Simulation summary

NaCuMnSe2 (Cm, no. 8) (-1.6% biaxial strain in the (001) plane) was studied in PBEsol+DMFT, where its theoretical energy band gap equals 1.32 eV.
HfZrGe2O8 (Pm) was studied in r²SCAN, where its theoretical lowest direct bandgap equals 4.622 eV.
C12H9NOS2 (P21/c) (at 1 GPa) was studied in SCAN+rVV10, where its theoretical energy band gap equals 2.68 eV.
Sc2InSe (P63/mmc) was studied in GGA-PBEsol, where its cell volume per atom equals 21.8 Å³ per atom.